First-principles data

NiP$_{2}$Ta (Pnma, no. 62) by r²SCAN => elastic tensor component C$_{44}$ 126 GPa, elastic tensor component C$_{55}$ 89.7 GPa, elastic tensor component C$_{66}$ 147 GPa